When a Gd-for-Si substitution in β-Si3N4 (P63/m, no. 176) is calculated with DFT (r2SCAN) (remark: the spin is unsure), the number of unpaired spins in the 0 charge state (4f electrons not counted) is 1 and the number of unpaired spins in the -1 charge state (4f electrons not counted) is 0.0.
When a Gd-for-Al substitution in α-Al2O3 (R-3c, no. 167) is calculated with DFT (r2SCAN), the number of unpaired spins in the +1 charge state (4f electrons not counted) is 1 and the number of unpaired spins in the 0 charge state (4f electrons not counted) is 0.0.